Calculated properties

tetragonal Ga2Pt4MgSc (P4/mmm)
functional: r2SCAN
reflectance at 450 nm: 49 %
reflectance at 550 nm: 57 %
reflectance at 633 nm: 60 %
reflectance at 650 nm: 61 %